loss of one Cl atom from adsorbed SiClCH2CHCH2 to the Co/Si-terminated CoSi(100) surface, leaving SiCH2CHCH2* and Cl* by rev-vdW-DF2 (remark: close to its periodic image, so may depend on the cell's size) → Si-Cl distance in the transition state (breaking bond) 3.83 Å, magnitude of the transition state's imaginary frequency (rigid slab) 43 cm-1, net Bader charge on the adsorbate in the transition state -0.26 e, zero-point correction to the forward barrier -0.01 eV
reaction cyclo[CH(SiCl3)CHCHCHCH]* → cyclo[CH(SiCl2)CHCHCHCH]* + Cl* on Si-terminated C49-TiSi2(021) (axes a < c < b) by rev-vdW-DF2 (remark: DFT didn't follow the whole path) → Si-Cl distance in the transition state (breaking bond) 2.16 Å, magnitude of the transition state's imaginary frequency (rigid slab) 94 cm-1, net Bader charge on the adsorbate in the transition state -2.51 e, zero-point correction to the forward barrier -0.03 eV
cyclo[CH(SiCl$_{2}$)CHCHCHCH]* → cyclo[CH(SiCl)CHCHCHCH]* + Cl* on Ni/Si-terminated NiSi(111) by rev-vdW-DF2 → Si-Cl distance in the transition state (breaking bond) 3.17 Å, magnitude of the transition state's imaginary frequency (rigid slab) 39 cm-1, net Bader charge on the adsorbate in the transition state -1.47 e, zero-point correction to the forward barrier 0.00 eV
SiCl2CH2CHCH2_ads → SiClCH2CHCH2_ads + Cl_ads on silicon-terminated NiSi2(111) by rev-vdW-DF2 → Si-Cl distance in the transition state (breaking bond) 2.43 Å, magnitude of the transition state's imaginary frequency (rigid slab) 54 cm-1, net Bader charge on the adsorbate in the transition state -1.48 e, zero-point correction to the forward barrier -0.03 eV
the reaction SiCl2N(CH3)2* → SiClN(CH3)2* + Cl* on Si-terminated IrSi(011) (axes b < a < c) by rev-vdW-DF2 → Si-Cl distance in the transition state (breaking bond) 2.52 Å, magnitude of the transition state's imaginary frequency (rigid slab) 129 cm-1, net Bader charge on the adsorbate in the transition state -0.10 e, zero-point correction to the forward barrier -0.03 eV
the reaction SiH3Cl* → SiH3* + Cl* on Mo(110) by rev-vdW-DF2 (remark: it probably has a faster way to split; the saddle is mainly another motion than the bond's breaking) → Si-Cl distance in the transition state (breaking bond) 2.11 Å, magnitude of the transition state's imaginary frequency (rigid slab) 74 cm-1, net Bader charge on the adsorbate in the transition state -0.66 e, zero-point correction to the forward barrier 0.01 eV